Computed values

According to rev-vdW-DF2, cyclo[C(CH3)(SiI3)CHCHCHCH] adsorbed on Si-terminated ZrSi2(021) (axes c < a < b) (remark: this method missed its lab check) has an E$_{ads}$ (negative if bound) of -1.27 eV and an E$_{form}$ using CH$_4$, SiH$_4$, HI and H$_2$ gases as references of 3.12 eV.

At the rev-vdW-DF2//r2SCAN+rVV10 level, hexafluorobutadiene adsorbed on Si0.5Ge0.5(100)-(2×1), with one Cl on each dimer atom (molecular adsorbate, areal density 0.82 nm⁻²) (remark: not checked against measurements; one random arrangement of the alloy) shows an adsorption energy E$_{ads}$ (negative = exothermic) of -0.26 eV.

At the RPBE//rev-vdW-DF2 level, Al(C$_2$H$_5$)$_3$ adsorbed on the PF$_3$-precovered (2.9 nm⁻²), Al/Ir-terminated IrAl(110) surface (1.02 nm² surface supercell) (remark: the same calculation in rev-vdW-DF2 missed its lab check on clean surfaces; a bond is so stretched that an adsorbate may be little more than its pieces; an adsorbed state may be short-lived; it may split as it lands) shows an E$_{ads}$ (negative if bound) of 0.92 eV and a weakening of adsorption relative to the clean surface (positive if weaker) of 1.50 eV.

According to r2SCAN+rVV10//rev-vdW-DF2, Ir(acac)3 adsorbed on Ir(211) precovered with 1.1 acac per nm² (1.82 nm² cell, acac: acetylacetonate) (remark: the same calculation in rev-vdW-DF2 missed its lab check on clean surfaces) has an E$_{ads}$ (negative if bound) of -3.40 eV and a weakening of adsorption relative to the clean surface (positive if weaker) of 0.59 eV.

According to r2SCAN+rVV10, EtSH adsorbed on AlN(10-10), with one OH on each top Al and one H on each top N (molecular adsorbate, areal density 1.08 nm⁻²) (remark: not checked against measurements; the surface is metastable, as it has a lower form) has an adsorption energy E$_{ads}$ (negative = exothermic) of -0.47 eV.

At the r2SCAN+rVV10 level, RuCp2 adsorbed on bare Ru(10-10) (coverage 1.09 per nm², intact) (remark: this method missed its lab check; at best metastable, as a reacted form is lower in r2SCAN+rVV10) shows an adsorption energy E$_{ads}$ (negative = exothermic) of -1.56 eV.

According to r2SCAN+rVV10//rev-vdW-DF2, TaH3Cp2 adsorbed on N-terminated ε-TaN(10-11) (remark: the same calculation in rev-vdW-DF2 missed its lab check; an adsorbate's ring lies on the surface, and has nearly left its metal) has an E$_{ads}$ (negative if bound) of -3.88 eV and a formation energy, ΔE$_{form}$, using solid Ta, CH$_4$ gas and H$_2$ gas as references of 8.26 eV.

At the rev-vdW-DF2 level, Cp2Mg on the clean Cu(100) surface (molecular adsorbate, areal density 0.99 nm⁻²) (remark: the same calculation in r2SCAN+rVV10 missed its lab check; at best metastable, as a reacted form is lower in r2SCAN+rVV10) shows an adsorption energy E$_{ads}$ (negative = exothermic) of -0.79 eV.

At the RPBE//rev-vdW-DF2 level, MoBr$_4$ adsorbed on a silicon-terminated Mo$_3$Si(110) slab precovered with 7.4 chlorine atoms per nm² (1.35 nm² surface supercell) (remark: the same calculation in rev-vdW-DF2 missed its lab check on clean surfaces; the layer rearranges into a higher form than its reference, and a lower one may exist) shows an E$_{ads}$ (negative if bound) of 0.64 eV.

According to HSE06-D3//r2SCAN+rVV10, EtOH adsorbed on fluorinated monoclinic ZrO2(001), with 7.5 bridging F per nm² (molecular adsorbate, areal density 0.93 nm⁻²) (remark: not checked against measurements) has an adsorption energy E$_{ads}$ (negative = exothermic) of -1.42 eV.

At the HSE06-D3//r2SCAN+rVV10 level, Hf(NMe2)4 adsorbed on GaAs(110), with one OH on each top Ga and one H on each top As (molecular adsorbate, areal density 0.74 nm⁻²) (remark: not checked against measurements; the surface is metastable, as it has a lower form; at best metastable, as a reacted form is lower in r2SCAN+rVV10; a bond of the surface opens) shows an adsorption energy E$_{ads}$ (negative = exothermic) of -1.81 eV.

At the RPBE//rev-vdW-DF2 level, Ni(PF$_3$)$_4$* on Ni/Si-terminated NiSi(111) precovered with 5.2 Cl*/nm² (1.54 nm² surface supercell) (remark: the same calculation in rev-vdW-DF2 missed its lab check on clean surfaces; the search may have missed a lower arrangement of the layer) shows an E$_{ads}$ (negative if bound) of 0.36 eV and a weakening of adsorption relative to the clean surface (positive if weaker) of 0.11 eV.

At the r2SCAN+rVV10//rev-vdW-DF2 level, MoO2(acac)2 adsorbed on Mo(321) precovered with 9.0 NH per nm² (1.67 nm² cell, acac: acetylacetonate) (remark: the same calculation in rev-vdW-DF2 missed its lab check on clean surfaces; the layer rearranges into a higher form than its reference, and a lower one may exist; the search may have missed a lower arrangement of the layer) shows an E$_{ads}$ (negative if bound) of -4.41 eV.

At the ωB97M-V//r2SCAN+rVV10 level, pyridine adsorbed on diamond(111), with one H on each top C atom (molecular adsorbate, areal density 1.14 nm⁻²) (remark: not checked against measurements) shows an adsorption energy E$_{ads}$ (negative = exothermic) of -0.51 eV.

At the RPBE-D3//r2SCAN+rVV10 level, ZnEt2 adsorbed on Ge(110), with one H on each top Ge atom (molecular adsorbate, areal density 0.74 nm⁻²) (remark: not checked against measurements) shows an adsorption energy E$_{ads}$ (negative = exothermic) of -0.49 eV.

At the RPBE-D3//r2SCAN+rVV10 level, SiMe4 adsorbed on aminated monoclinic HfO2(001), with 3.8 bridging NH2 and 3.8 bridging OH per nm² (molecular adsorbate, areal density 0.95 nm⁻²) (remark: not checked against measurements; the surface is metastable, as it has a lower form) shows an adsorption energy E$_{ads}$ (negative = exothermic) of -0.53 eV.